Bi2Ti2O7 (space group #46)
functional: r2SCAN+rVV10
B_0: 128 GPa

Zr4CN3 (space group #139)
functional: PBEsol
B_0: 261 GPa

RaTiSe3 (space group #4), no spin
functional: r2SCAN+rVV10
B_0: 43 GPa

Zr2Nb2Zn (space group #139)
functional: PBEsol
B_0: 130 GPa